First-principles data

* ordered Hf₀.₅Zr₀.₅O₂ [P2₁], Pt_Hf defect, ordered alloy, chemical potentials referenced to the elemental phases: r²SCAN with HSE06 band edges (remark: not checked against measurements) formation energy with Fermi level in mid gap 10.67 eV, most stable charge with Fermi level in mid gap -1 e
* ordered In₀.₅Al₀.₅P [P-4m2], Re_Al defect, chemical potentials referenced to the elemental phases: r²SCAN with HSE06 band edges (remark: not checked against measurements) formation energy with Fermi level in mid gap 3.18 eV, most stable charge with Fermi level in mid gap 0.00 e
* ordered Ga₀.₈₇₅Al₀.₁₂₅As [F-43m], Ge_Al defect, ordered alloy, chemical potentials referenced to the elemental phases: HSE (remark: not checked against measurements) formation energy with Fermi level in mid gap 1.38 eV, most stable charge with Fermi level in mid gap 1 e, formation energy with Fermi level at valence band top (charge +1) 0.64 eV
* ordered AlSb₀.₅As₀.₅ [P-4m2], F_Sb defect, ordered alloy, chemical potentials referenced to the elemental phases: HSE (remark: not checked against measurements) formation energy with Fermi level in mid gap -2.42 eV, most stable charge with Fermi level in mid gap 0.00 e, formation energy with Fermi level at valence band top (charge +2) -2.88 eV, formation energy with Fermi level at valence band top (charge 0) -2.42 eV
* ordered Mg₀.₇₅Cd₀.₂₅Te [P-43m], Ca_Cd defect, ordered alloy, chemical potentials referenced to the elemental phases: HSE (remark: not checked against measurements) formation energy with Fermi level in mid gap -1.74 eV, most stable charge with Fermi level in mid gap 0.00 e, formation energy with Fermi level at valence band top (charge 0) -1.74 eV
* ordered Ga₀.₁₂₅Al₀.₈₇₅N [Cm], Mn_Ga defect, ordered alloy, chemical potentials referenced to the elemental phases: r²SCAN with HSE06 band edges (remark: not checked against measurements) formation energy with Fermi level in mid gap 1.27 eV, most stable charge with Fermi level in mid gap 0.00 e
* ordered In₀.₂₅Al₀.₇₅As [P-43m], Bi_In defect, ordered alloy, chemical potentials referenced to the elemental phases: r²SCAN with HSE06 band edges (remark: not checked against measurements) formation energy with Fermi level in mid gap 2.16 eV, most stable charge with Fermi level in mid gap 0.00 e
* antiferroelectric PbZrO₃, Ge_Pb defect, Wyckoff site 4g, coordinated by 4 O atoms, average bond length 2.50 Å, chemical potentials set to those of the pure elements: rev-vdW-DF2 with HSE06 band edges (remark: not checked against measurements) formation energy with Fermi level in mid gap 0.30 eV, most stable charge with Fermi level in mid gap 0.00 e
* cristobalite-like GeSe2 [I-42d], Co on Ge's site, with the pure elements as reservoirs: HSE (remark: a hybrid suits this metal reservoir poorly; not checked against measurements) formation energy with Fermi level in mid gap 0.50 eV, most stable charge with Fermi level in mid gap -2 e, formation energy with Fermi level at valence band top (charge 0) 1.35 eV, formation energy with Fermi level at valence band top (charge -1) 1.86 eV, formation energy with Fermi level at valence band top (charge -2) 2.95 eV
* BiSbTe₃ [P2/m], Co_Bi defect, ordered alloy, chemical potentials referenced to the elemental phases: rev-vdW-DF2 with HSE06 band edges (remark: an unsure finite-size correction; not checked against measurements) formation energy with Fermi level in mid gap 1.25 eV, most stable charge with Fermi level in mid gap 0.00 e
* hafnon (HfSiO₄), Ba_Si defect, chemical potentials referenced to the elemental phases: rev-vdW-DF2 with HSE06 band edges (remark: not converged with the cell's size; not checked against measurements) formation energy with Fermi level in mid gap 8.31 eV, most stable charge with Fermi level in mid gap -2 e
* rhombohedral BaTiO₃ [R3m], Be_Ba defect, chemical potentials referenced to the elemental phases: rev-vdW-DF2 with HSE06 band edges (remark: not checked against measurements) formation energy with Fermi level in mid gap 3.64 eV, most stable charge with Fermi level in mid gap 0.00 e
* ordered Mg₀.₂₅Zn₀.₇₅Se [P-43m], Pt_Mg defect, ordered alloy, chemical potentials referenced to the elemental phases: r²SCAN with HSE06 band edges (remark: not checked against measurements) formation energy with Fermi level in mid gap 4.14 eV, most stable charge with Fermi level in mid gap 0.00 e
* ordered Mg₀.₅Zn₀.₅O [Pmc2₁], Er_Mg defect, ordered alloy, chemical potentials referenced to the elemental phases: rev-vdW-DF2 with HSE06 band edges (remark: the guest's 4f shell is frozen; not checked against measurements) formation energy with Fermi level in mid gap -1.97 eV, most stable charge with Fermi level in mid gap 1 e
* galena (lead(II) sulfide), lead-site erbium, with the pure elements as reservoirs: HSE (remark: the guest's 4f shell is frozen; not checked against measurements) formation energy with Fermi level in mid gap -4.28 eV, most stable charge with Fermi level in mid gap 1 e, formation energy with Fermi level at valence band top (charge +1) -4.68 eV
* Ta₃N₅ [Cmcm], Ir_Ta defect, 8f Wyckoff site, 6 N neighbours at a mean 2.09 Å, elemental reservoirs: HSE (remark: a hybrid suits this metal reservoir poorly; not checked against measurements) formation energy with Fermi level in mid gap 6.94 eV, most stable charge with Fermi level in mid gap -1 e, formation energy with Fermi level at valence band top (charge +5) 3.22 eV, formation energy with Fermi level at valence band top (charge +4) 3.71 eV, formation energy with Fermi level at valence band top (charge +3) 4.35 eV, formation energy with Fermi level at valence band top (charge +2) 5.14 eV